Crystal	Space group	Case	Theory	Remark	Result
4H-SiC	-	Cl in an interstitial position	r²SCAN with HSE06 band edges	a lower state may be missing; a charge may not be stable; the host's gap may be too narrow	donor level (+/0) above Ev 2.79 eV; donor level (+/0) below Ec 0.34 eV; acceptor level (0/-) above Ev 2.99 eV; acceptor level (0/-) below Ec 0.15 eV
rutile (TiO₂)	-	H in an interstitial position	r²SCAN with HSE06 band edges + a polaron self-interaction correction	the host's gap is unsure; not checked against measurements	donor level (+/0) above Ev 3.21 eV; donor level (+/0) below Ec 0.16 eV
α-quartz SiO2	P3221	Cd on Si's site	DFT-HSE06	the host's gap may be too narrow	double acceptor level (-/2-) above Ev 3.23 eV; double acceptor level (-/2-) below Ec 4.60 eV
InGaZnO₄	P2/m	substitutional Sn impurity at the In site next to a missing O atom, ordered cation sublattice, In site [6 O, avg. 2.19 Å] and O site [1 Ga + 3 In, avg. 2.15 Å], net moment 0 μB (charge +3) and 1 μB (charge +2), charge +2 in a metastable configuration	DFT-HSE06	one charge is never the lowest (negative U); the pair isn't bound at some charges	triple donor level (3+/2+) above Ev 2.44 eV; triple donor level (3+/2+) below Ec 0.58 eV